{"formula": "HfVMo2", "sg": "P2/m", "xc": "PET-OMat-S (machine-learned potential)", "frequency of the lowest Γ-point optical mode (negative values denote imaginary frequencies) [1/cm]": 121.0}
{"formula": "Ge3C", "sg": "P3m1", "xc": "DFT-PBEsol", "frequency of the lowest Γ-point optical mode (negative values denote imaginary frequencies) [1/cm]": 61.93}
{"formula": "ScGaN2", "sg": "P4/mmm", "xc": "DFT-PBE", "frequency of the lowest Γ-point optical mode (negative values denote imaginary frequencies) [1/cm]": 62.72}
{"formula": "SnSe (tin(II) selenide)", "case": "2D sheet", "xc": "DFT (LDA)", "frequency of the lowest Γ-point optical mode (negative values denote imaginary frequencies) [1/cm]": 30.64}
{"formula": "Mg2CdCl6", "sg": "C2/m", "xc": "PBE+D3(BJ)", "frequency of the lowest Γ-point optical mode (negative values denote imaginary frequencies) [1/cm]": 49.30, "average high-frequency dielectric constant": 3.079, "direction-averaged n(0)": 1.755}
{"formula": "CoCu3", "sg": "Pmmm", "xc": "PET-OMat-S (machine-learned potential)", "frequency of the lowest Γ-point optical mode (negative values denote imaginary frequencies) [1/cm]": 121.0}
{"formula": "InTe (indium(II) telluride)", "sg": "Fm-3m", "case": "(001) plane strained biaxially by +1%, remaining dimensions unchanged", "xc": "DFT (r2SCAN)", "frequency of the lowest Γ-point optical mode (negative values denote imaginary frequencies) [1/cm]": 70.69}
{"formula": "MoSSe", "case": "2D sheet, in-plane strain: +2%, biaxial", "xc": "CHGNet 0.3.0 (machine-learned potential)", "frequency of the lowest Γ-point optical mode (negative values denote imaginary frequencies) [1/cm]": 149.1}
{"formula": "PbGeSi4N8", "sg": "Pm", "xc": "GFN1-xTB (tight binding)", "frequency of the lowest Γ-point optical mode (negative values denote imaginary frequencies) [1/cm]": 67.17}
{"formula": "Co3Ni2Si10", "sg": "Immm", "xc": "PET-OMat-S (machine-learned potential)", "frequency of the lowest Γ-point optical mode (negative values denote imaginary frequencies) [1/cm]": 92.33}
{"formula": "beta-trisilicon tetranitride", "xc": "MACE-MPA-0 (machine-learned potential)", "frequency of the lowest Γ-point optical mode (negative values denote imaginary frequencies) [1/cm]": 177.1}
{"formula": "SiGeO4", "sg": "Cmmm", "case": "uniaxial strain ∥ [001]: +3%", "xc": "DFT-PBE", "frequency of the lowest Γ-point optical mode (negative values denote imaginary frequencies) [1/cm]": 194.6, "average high-frequency dielectric constant": 4.049}
{"formula": "HfSiO4 (hafnium orthosilicate)", "sg": "F-43m", "case": "+2% equibiaxial strain in (111)", "xc": "DFT-PBE", "frequency of the lowest Γ-point optical mode (negative values denote imaginary frequencies) [1/cm]": 81.33, "average high-frequency dielectric constant": 2.240, "measured": "unstrained HfSiO4 (phase not stated): electronic permittivity 3.8"}
{"formula": "Si2GeSn", "sg": "P-4m2", "case": "uniaxial strain ∥ [001]: -3%", "xc": "DFT-PBEsol", "frequency of the lowest Γ-point optical mode (negative values denote imaginary frequencies) [1/cm]": 69.68}
{"formula": "hcp copper", "case": "+3% equibiaxial strain in (11-20)", "xc": "DFT (r2SCAN)", "frequency of the lowest Γ-point optical mode (negative values denote imaginary frequencies) [1/cm]": 81.34}
{"formula": "Cs2Pt3S2Se2", "sg": "Fmm2", "case": "uniaxial strain ∥ [100]: +3%", "xc": "SevenNet-l3i5 (machine-learned potential)", "frequency of the lowest Γ-point optical mode (negative values denote imaginary frequencies) [1/cm]": 31.86}